Simulation summary

TaY3O7 (Cmcm), under biaxial strain of -1% in the (010) plane by PBEsol → hole mass (harmonic mean over directions) 1.747 m_e, energy relative to the unstrained cell 2.926 meV/atom, mean in-plane stress, positive in tension -3.380 GPa
Sr2PtAuAl12 (I4/mmm) by vdW-DF-C09 → volume 20.3 Å³/atom
Fe3Mn (P2/m) by PET-OMat-S (machine-learned potential) → energy of formation 0.05 eV/atom
TiHfGe2O8 (C2/m) by r2SCAN → density 6.646 g/cm³, mean distance to the nearest neighbour 1.922 Å, lattice constant a 9.153 Å, lattice constant b 5.948 Å, lattice constant c 4.587 Å, β of the conventional cell 90.94 °